First-principles data

r2SCAN run on C (No. 227), B_C at the 30° Shockley partial, Burgers vector 1/6⟨112⟩, line along ⟨110⟩, glide plane (111), core structure: glide set, with its core atoms paired along the line, one defect per 10.1 Å of line finished: d_NN(B) at the dislocation core, q = -1 = 1.53 Å, Löwdin charge on B at the dislocation core in charge state -1 = -0.02 e, distance from the dislocation core center to the most stable site, q = -1 = 1.8 Å, ΔV/V (Voronoi) of its most favorable site in the clean core (q = -1) = 8.4 %